DFT results

## CsCoO2 in Ima2
r²SCAN+U results
calculated density: 5.16 g/cc

## Li$_{3}$SbS$_{4}$ in P3$_{1}$21
DFT-r2SCAN results
calculated density: 2.59 g/cc
signed distance to the hull of all other phases (positive above): 55 meV atom⁻¹
cohesion energy: 3.33 eV/atom